Simulation summary

compound & case & theory & remark & result \\
\hline
α-quartz SiO$_{2}$(10$\bar{1}$0) bearing 7.6 vicinal Si-OH per nm² & In atom (in C2H6In; bonded to 2 C, and to 2 O of the surface) of the adsorbed product of the step O-H* + InMe3 → O-InMe2* + CH4, adsorption density 0.76 nm⁻² & r²SCAN ΔSCF on r²SCAN+rVV10 geometries & not checked against measurements; the product may have lower forms & In 3d5/2 core-level shift vs. In bonded to 3 C in gas-phase TMIn 0.11 eV; In 3d5/2 initial-state shift vs. In bonded to 3 C in gas-phase InMe3 0.76 eV; screening part of the In 3d5/2 shift with respect to In bonded to 3 C in gaseous trimethylindium -0.65 eV \\
bare Pt(111) slab & In atom (in CH3In; bonded to C, and to 3 Pt of the surface) of reacted InMe3 (split into CH3In (on Pt) and 2 × CH3 (on Pt)), adsorption density 0.94 nm⁻² & r²SCAN ΔSCF on r²SCAN+rVV10 geometries & not checked against measurements; other products may be lower & work-function-corrected In 3d5/2 core-level shift relative to In bonded to 3 C in gaseous InMe3 (adsorbate-free surface Φ added) -0.84 eV; initial-state part of the In 3d5/2 shift (relative to In bonded to 3 C in gaseous InMe3, after adding the adsorbate-free surface's work function) 2.10 eV; final-state (screening) part of the In 3d5/2 shift (relative to In bonded to 3 C in gaseous InMe3, after adding the adsorbate-free surface's work function) -2.94 eV \\
bare (111) surface of cubic bixbyite In$_{2}$O$_{3}$ & surface In atom (bonded to 5 O, and to O of the adsorbate; 0.9 Å below the adsorbate-free surface's top heavy atom) beside intact adsorbed iPrOH, adsorption density 0.56 nm⁻² & r²SCAN ΔSCF on r²SCAN+rVV10 geometries & - & In 3d5/2 core-level shift with respect to the substrate line -0.06 eV; initial-state contribution to the substrate-referenced indium 3d5/2 binding-energy shift -0.18 eV; final-state component of the In 3d5/2 CLS (referenced to the substrate line) 0.12 eV \\
Ru(0001) with 1 ML of H in fcc sites & In atom (in a molecule with no bond to the surface; bonded to 3 C) of intact adsorbed InMe3, adsorption density 0.99 nm⁻² & r²SCAN ΔSCF on r²SCAN+rVV10 geometries & not checked against measurements; a charge-transfer final state, so the main line may lie higher & work-function-corrected In 3d5/2 core-level shift relative to In bonded to 3 C in gaseous InMe3 (adsorbate-free surface Φ added) -2.01 eV; final-state (screening) part of the In 3d5/2 shift (relative to In bonded to 3 C in gaseous InMe3, after adding the adsorbate-free surface's work function) -1.99 eV \\
clean C54-TiSi$_{2}$(001) slab & In atom (bonded to Si of the surface) of reacted InCl3 (split into In (on Si) and 3 × Cl (on Ti)), adsorption density 0.64 nm⁻² & RPBE ΔSCF on r²SCAN+rVV10 geometries & not checked against measurements; the thin slab distorts; the surface is metastable, as it has a lower form; other products may be lower & XPS chemical shift of In 3d5/2 vs. In bonded to 3 Cl in InCl$_{3}$(g) (adsorbate-free surface work function added) -4.89 eV \\
pristine CoSi$_{2}$(111) terminated by a complete Si–Co–Si triple layer & In atom (in CH3In; bonded to C, and to 3 Si and 3 Co of the surface) of reacted InMe3 (split into CH3In (on Co and Si), CH3 (on Co and Si) and CH3 (on Si)), adsorption density 0.91 nm⁻² & PBEsol ΔSCF on r²SCAN+rVV10 geometries & not checked against measurements; other products may be lower & work-function-corrected In 3d5/2 core-level shift relative to In bonded to 3 C in gaseous InMe3 (adsorbate-free surface Φ added) -1.32 eV \\